First-principles data

* gaseous ZrCl3(NHtBu)⁻, doublet, anion of: (tert-butylamido)trichlorozirconium: ωB97X-D3(BJ) Hirshfeld spin population on the tert-butylamido ligand 0.06